Simulation summary

At the r²SCAN+rVV10 level, CaZnSb$_{2}$ in Pnma shows a reflectance at 450 nm of 51 %, a reflectance at 550 nm of 37 %, a reflectance at 633 nm of 38 % and a reflectance at 650 nm of 39 %.
At the r²SCAN+rVV10 level, Sr$_{2}$Ge$_{2}$Bi in P4/mbm shows a reflectance at 450 nm of 51 %, a reflectance at 550 nm of 55 %, a reflectance at 633 nm of 51 % and a reflectance at 650 nm of 50 %.
According to r2SCAN, Li$_{2}$Sm$_{2}$Ge$_{3}$ in Cmcm has a reflectance at 450 nm of 46 %, a reflectance at 550 nm of 49 %, a reflectance at 633 nm of 46 % and a reflectance at 650 nm of 46 %.
At the r2SCAN level, LaNi$_{3}$GaB in P6/mmm shows a reflectance at 450 nm of 48 %, a reflectance at 550 nm of 48 %, a reflectance at 633 nm of 45 % and a reflectance at 650 nm of 45 %.